First-principles data

HCHO on CH2CHCH2/Ru(0001) at a precoverage of 2.9 CH2CHCH2/nm², simulation cell of 1.02 nm² in the surface plane / rev-vdW-DF2 (remark: this method missed its lab check on clean surfaces) / binding energy to the surface (negative if bound): -1.49 eV / ΔΔE_ads vs. clean surface (positive = weaker binding): -0.09 eV